{"compound": "BaSrCr2O6", "space_group": "Fm-3m", "method": "PBE", "magnetic moment [μB per atom]": 0.00}
{"compound": "NiAg3In8", "space_group": "C2, monoclinic", "method": "PET-OMat-S (machine-learned potential)", "remark": "without LO-TO splitting", "highest phonon wavenumber at q = 0 (without LO–TO splitting) [cm^-1]": 159}